{"compound": "a Si vacancy near the interface of SiO2 on Si0.75Ge0.25(110) strained to Si", "system": "8.7 Å into the Si0.75Ge0.25 from interface 1, at a site bonded to 3 Ge + 1 Si", "method": "r2SCAN", "remark": "one site in one model; shallow levels aren't counted", "equilibrium trap charge state with the Fermi level at Ev of Si0.75Ge0.25 [e]": 0.00, "q(EF = E_CBM), Si0.75Ge0.25 [e]": -1}
{"compound": "Ti on Si's site near the interface of pseudomorphic Si0.75Ge0.25 on Si(001)", "system": "2.0 Å into the Si from interface 1, at a site bonded to 4 Si", "method": "r2SCAN", "remark": "one site in one model; shallow levels aren't counted", "equilibrium trap charge state with the Fermi level at Ev of Si0.75Ge0.25 [e]": 0.00, "q(EF = E_CBM), Si0.75Ge0.25 [e]": -1}